Computed values

Calculations on an As dangling bond (backed by two Ga and one Al) (charge -1; 0.7 Å into the GaAs from the interface; nearest its centre are As at 0.0 Å, Ga at 2.4 Å and Ga at 2.4 Å) in a stack of Al2O3/GaAs(001) stack (As-terminated substrate) with PBEsol on HSE06 geometries (remark: atoms' shifts narrowly missed their lab check; one small model of the interface) yield an initial-state As 3d binding-energy shift caused by the defect (one atom 0.0 Å from the defect's centre) of -0.69 eV, an initial-state Ga 2p binding-energy shift caused by the defect (mean over 2 atoms 2.4 Å from the defect's centre) of -0.32 eV, an initial-state Al 2p binding-energy shift caused by the defect (one atom 2.7 Å from the defect's centre) of -0.31 eV, an initial-state O 1s binding-energy shift caused by the defect (one atom 3.0 Å from the defect's centre, the lower in value of 2 sorts there) of -0.34 eV, an initial-state O 1s binding-energy shift caused by the defect (one atom 3.0 Å from the defect's centre, the higher in value of 2 sorts there) of -0.16 eV and an initial-state Al 2p binding-energy shift caused by the defect (one atom 3.1 Å from the defect's centre) of -0.24 eV.